First-principles data

| Crystal | Space group | System | Functional | Result |
|---|---|---|---|---|
| FeB-type TiSi | Pnma | (001) surface, 12.5 Å film | DFT (PBE) | mean density of states in a window of roughly ±0.2 eV centred on E_F 0.804 states/eV per atom |
| WNb2 | P-3m1 | under +1% of biaxial strain in the (0001) plane ({111} on the underlying cubic axes) | DFT (PBE) | mean density of states in a window of roughly ±0.4 eV centred on E_F 0.906 states/eV per atom |